Simulation summary

[rev-vdW-DF2//r2SCAN+rVV10] atomic H adsorbed on bare β-Si3N4(10-10), coverage 0.76 per nm² (remark: not checked against measurements): adsorbate binding energy E_b (more negative = stronger binding) = -3.92 eV, ΔE_ads relative to ½ H₂(g) = -1.49 eV